SnSi₁₁ (space group P4̄m2, tetragonal), biaxially strained by +3% in the (001) plane, cell otherwise fixed by GFN1-xTB (tight binding) → energy difference ΔE with respect to the unstrained lattice 20.47 meV per atom, half-trace of the in-plane stress tensor (compression negative) 4.334 GPa